Calculated properties

According to PW91, a nanosheet of I2 La1 has a work function of 4.0 eV.
At the r2SCAN meta-GGA level, a nanosheet of Nb1 Sc1 Se6 (using the LuNbSe$_{6}$ cell parameters) (remark: doubtful) shows a work function of 5.7 eV.